First-principles data

A thin (010)-oriented layer of In5Ge (t ≈ 8 Å, outermost In atoms replaced with Al) was studied in HSE06 hybrid DFT, where its work function equals 4.15 eV.

Within HSE06 hybrid DFT, the (010) face of MgIn2 (space group Cm) (t_film = 10.0 Å) is found to have a calculated Eg of 0.00 eV.

Within HISS, an Au dopant on a Ru site (Au_Ru) (next to 6 Ru and 8 Zr) in Zr2Ru3In (space group P4/mmm) (1 of 12 replaced) is found to have a density of states within about 0.4 eV of the Fermi energy of 0.218 states/eV per atom.

Within r2SCAN meta-GGA, a neutral Ca antisite on the Al site (Ca_Al) in CaZn2Al2 (space group I4/mmm) (25-atom simulation cell) is found to have an avg. 1NN radial relaxation around the defect (+ outward, − inward) of 0.141 angstrom and a largest displacement magnitude among host-lattice atoms of 0.201 angstrom.